Simulation summary

mTASK predicts that substitutional Mg on the Li site in LiO in C2/m (dopant: Mg, 6.25%) has a net spin moment of the cell of 1 μB and a largest spin moment on one atom of 0.477 μB. r²SCAN+rVV10 predicts that a neutral missing Co atom in MgCoCuO4 in Imma (28-atom host supercell) (remark: doubtful: the moment doesn't fit the electron count, so bands are partly filled on this k-mesh) has a net spin moment of the cell of 10.15 μB and a largest spin moment on one atom of 0.996 μB. DFT-PBEsol gives substitutional H on the O site (site 2 of 2) in trirutile-type MgTa2O6 (1-in-24 replacement) (remark: doubtful) a net spin moment of the cell of 0.203 μB and a largest spin moment on one atom of 0.018 μB. DFT-PBEsol predicts that Li substituting for Hg in Rb2HgO2 in I4/mmm (1 in 9) has a net spin moment of the cell of 1 μB and a largest spin moment on one atom of 0.339 μB.